1. Hf4ZnGeC2 in P-6m2, Ti_Hf center (site 2 of 2), on 1 of 16 sublattice sites: r2SCAN+D3(BJ) density of states within about 0.4 eV of the Fermi level 0.391 states/eV per atom
2. AgAl5 in P-3m1, (10-10) face, thickness t = 12.4 Å: r2SCAN surface energy 0.98 J/m²
3. Zr2VSe6, Sb substituting for Se in a sheet, 1 in 24: PBEsol (remark: doubtful) work function 5.32 eV
4. Pb6SSe4Te in P1, neutral V_Se center (site 2 of 4), 36-atom cell, chemical potentials of the pure elements: MACE-MPA-0 (machine-learned potential) formation energy 1.94 eV
5. InGa3P3Sb in P3m1: r2SCAN+rVV10+SOC (remark: doubtful: it includes the strain energy of another functional's geometry) formation energy -0.32 eV per atom
6. Sc7TaPt2Pd4Zn2 in Cm, middle pair: HSE06 density of states within about 0.4 eV of the Fermi level 0.522 states/eV per atom
7. HgZn3S3Se in R3m: PBEsol calculated widest gap near the Fermi level 0.709 eV, calculated gap between filled and empty levels 0.709 eV
8. RbCaSb in P4/nmm: HSE06 calculated smallest direct gap 2.275 eV